| Formula | Space group | Method | Density of states within about 0.4 eV of the Fermi energy [states/eV per atom] | Spin polarization near the Fermi level [%] | Maximum spin magnetic moment on a single atom [μ_B] |
|---|---|---|---|---|---|
| Mn-Fe-Co-Ni compound MnFeCoNi₉ | P4mm | PBE | 1.064 | -51.19 | 3.233 |